Calculated properties

formula & symmetry & method & remark & result & experiment \\
\hline
AuInSn & P4/nmm & SevenNet-0 (machine-learned potential) & without LO-TO splitting & top optical phonon 111 cm-1 & - \\
B2 cobalt monoaluminide & Pm$\bar{3}$m & optB88-vdW & - & calculated band gap 0.00 eV & band gap 0 eV (metallic, no gap) \\